First-principles data

- CaRhN in P4/mmm, (110) surface, 5.0 Å film: DFT-PBEsol work function 3.46 eV
- tetragonal Ti5GeSb2 in I4/mcm, tetragonal, (101)-oriented surface, film 6.9 angstroms in thickness: r²SCAN+D3(BJ)-ATM work function 3.82 eV
- tetragonal SrCoZnP in P4/nmm, tetragonal, (101)-oriented surface, film 3.5 angstroms in thickness: DFT-HSE06 (remark: doubtful) work function 3.97 eV
- tetragonal CaMgLa2 in P4/mmm, tetragonal, (110)-oriented surface, film 5.7 angstroms in thickness: DFT-HSE06 work function 3.04 eV
- NbVMo3 in Cmcm, (110) surface, 8.5 Å film: DFT-PBEsol work function 4.29 eV
- rhombohedral CaAg2Ga in R-3m, rhombohedral, (10-10)-oriented surface, film 6.5 angstroms in thickness: DFT (LDA) work function 3.63 eV
- hexagonal ScCo6Ge4Si2 in P6/mmm, hexagonal, (10-11)-oriented surface, film 11.2 angstroms in thickness: DFT (LDA) work function 4.93 eV
- TaMoO4 in Cmmm, (100) surface, 3.5 Å film: DFT-PBEsol work function 6.15 eV
- tetragonal Nb5IrRh4 in P4/mmm, tetragonal, (101)-oriented surface, film 5.6 angstroms in thickness: DFT-HSE06 work function 3.87 eV
- monoclinic In4Bi in C2/m, monoclinic, (010)-oriented surface, film 4.7 angstroms in thickness: rMS-RPBEl (remark: doubtful) work function 4.18 eV
- tetragonal Sc3RhGa2 in P4/mmm, tetragonal, (110)-oriented surface, film 4.6 angstroms in thickness: r²SCAN+D3(BJ)-ATM work function 3.83 eV
- trigonal IrSF in P3m1, trigonal, 2D slab, 4L: rVV10 (remark: doubtful) work function 4.14 eV
- Au6Zn8Ga in R-3, (10-11) surface, 11.9 Å film: DFT-r2SCAN (remark: doubtful: the cells may differ in a second way, such as a distortion that only some of them made, so their differences needn't come from the stated change) work function 4.59 eV
- orthorhombic LaPdGe2 in Cmcm, orthorhombic, (001)-oriented surface, film 6.6 angstroms in thickness: DFT-PBEsol work function 3.89 eV
- orthorhombic TiPdP in Pnma, orthorhombic, (001)-oriented surface, film 14.6 angstroms in thickness: MS-B86bl work function 3.71 eV
- monoclinic Ta3Nb8 in C2/m, monoclinic, (001)-oriented surface, film 6.2 angstroms in thickness: HSE12 work function 3.69 eV